DFT results

When a neutral vacancy on the S sublattice (next to 1 Hg and 3 Zn) in trigonal HgMg₂S₄Zn in #156 (32-atom cell, from the pure elements) is calculated with SevenNet-l3i5 (machine-learned potential), the formation energy is 2.1 eV. When a neutral S vacancy (site 4 of 4) in Hf2PtS4Se2 in P3m1 (36-atom cell, from the pure elements) is calculated with LAK (remark: doubtful: it includes the strain energy of another functional's geometry), the formation energy is 4.4 eV. We ran HSE06 on a neutral vacancy on the Cu sublattice in hexagonal Al₂Cu₃Y in #191 (36-atom cell, from the pure elements) (remark: doubtful: it includes the strain energy of another functional's geometry) and found that its formation energy is 1.5 eV. We ran PBEsol on a neutral vacancy on the Ga sublattice in tetragonal FeGaMn in #107 (27-atom cell, from the pure elements) (remark: doubtful) and found that its formation energy is 1.9 eV. We ran LDA on a neutral vacancy on the Ge sublattice (site 1 of 3) in monoclinic Ge₅Te₆ in #12 (33-atom cell, Ge-rich) (remark: doubtful: it includes the strain energy of another functional's geometry) and found that its formation energy is 1.3 eV. When a neutral P vacancy (site 1 of 2) in KNaMg2P2 in P4mm (24-atom cell, from the pure elements) is calculated with LDA, the formation energy is 3.3 eV. We ran r2SCAN on a neutral In-on-Sb antisite (site 1 of 2) in In5AsSb4 in C2/m (30-atom cell, from the pure elements) (remark: doubtful: it includes the strain energy of another functional's geometry) and found that its formation energy is 0.0 eV. We ran PBEsol on a neutral vacancy on the Sc sublattice (site 1 of 2) in hexagonal C₂Sc₄SeSn in #187 (32-atom cell, from the pure elements) and found that its formation energy is 6.2 eV.